Calculated properties

Formula & Symmetry & Theory & Highest polar longitudinal frequency [cm-1] \\
\hline
cubic Y2ZnS4 & No. 227 & r²SCAN & 345 \\
Ag2CuAuF6 & P-1 & r2SCAN and HSE06 & 550 \\
NaLa2(CO3)3F & P-6m2 & r²SCAN & 1568 \\
tetragonal LiMnVF6 & No. 102 & PBEsol+U & 604 \\
rhombohedral CaMnF6 & No. 148 & r2SCAN+U and HSE06 & 721 \\
monoclinic Sr2ZnSbN & No. 11 & r2SCAN and r2SCAN+rVV10 & 657 \\
TlCdBr3 & Pnma & r2SCAN and r2SCAN+rVV10 & 177 \\
monoclinic SrCu(SeO3)2 & No. 15 & r2SCAN and HSE06 & 865 \\